Calculated properties

AlCuSr [C2/m] was studied in r2SCAN meta-GGA, where its density of states at the Fermi energy equals 0.50 per eV per atom.

ZrMg5 [P4/mmm] was studied in r2SCAN meta-GGA, where its density of states at the Fermi energy equals 0.42 per eV per atom.

Within r²SCAN+rVV10, La3Se2S [I4/mmm] is found to have a density of states at the Fermi energy of 0.61 per eV per atom.

AlRh4Fe2Mg [P4/mmm] was studied in r2SCAN meta-GGA, where its density of states at the Fermi energy equals 0.098 per eV per atom.